Computed values

compound; symmetry; theory; mean Rb–neighbor distance (24 nearest neighbors) [Å]
CsRbNa4B2O6; Pmm2; DFT-PBE; 3.359